crystal, space group, theory, lattice constant a [Å], lattice constant c [Å]
Y5Ru4Ga, P4/mmm, r2SCAN, 3.429, 17.20